AlN, (Ga_{Al}–Ga_{Al}) defect complex, charge 0, atom: N with 2 Al at 1.87 Å and 2 Ga at 1.94 to 1.95 Å, 1.9 Å from the defect / r2SCAN / ground-state Bader charge of N: -2.02 e / N Bader charge variation ΔQ with respect to the perfect lattice: 0.39 e
pristine (0001) facet of β-phase Si₃N₄, N atom (in C11H22HfN3; bonded to 2 C and Hf, and to Si of the surface; one of 2 alike) of reacted HfCp(NMe2)3 (split into C11H22HfN3 (on N and Si) and H (on N)), coverage 0.67 per nm² / r²SCAN on r²SCAN+rVV10 geometries (remark: the surface is metastable, as it has a lower form; other products may be lower) / ground-state Bader charge of N: -1.50 e / final-state Bader charge of N, including the core-hole charge: -1.31 e / number of electrons gained by the adsorbate on core-hole formation from Bader analysis, which overestimates the charge transfer: 0.18 / initial-state ΔBE(N 1s) range across like atoms (max − min): 0.20 eV
clean GaN(101̄0), surface N atom (bonded to 3 Ga, and to C of the adsorbate; level with the adsorbate-free surface's top heavy atom; one of 2 alike) beside intact adsorbed hexafluorobutadiene, coverage 1.01 per nm² / r²SCAN on r²SCAN+rVV10 geometries / ground-state Bader charge of N: -1.46 e / final-state Bader charge of N, including the core-hole charge: -1.28 e